According to transition-state theory on r2SCAN+rVV10, one H2O molecule in densified amorphous SiO2 (at one cell's bottleneck, in a ring of 7 Si and 7 O atoms, centred 2.16 Å from the nearest atom of the undisturbed glass, closest contact H to O 1.87 Å) (remark: not checked against measurements; the glass is a bond-switching model; a lower path may be missing; uncertain by an order of magnitude or more; a real film may be far more permeable) has a log10 of the permeability in mol/(m s Pa) (that cell's, dilute gas, 200 °C) of -23.4, a log10 of the permeability in mol/(m s Pa) (that cell's, dilute gas, 400 °C) of -21.0 and a log10 of the permeability in mol/(m s Pa) (that cell's, dilute gas, 900 °C) of -18.4.